Simulation summary

## adsorbed Ru(CO)2 on Ru(0001) with preadsorbed CO at 7.9 per nm², 1.02 nm² cell
RPBE//rev-vdW-DF2 results
remark: the same calculation in rev-vdW-DF2 missed its lab check on clean surfaces; an adsorbed state may be short-lived
formation energy (reference phases: Ru(s), CH4(g), H2O(g), H2(g)): 5.11 eV
coverage-induced change in adsorption energy from the clean surface (positive if weaker): 1.28 eV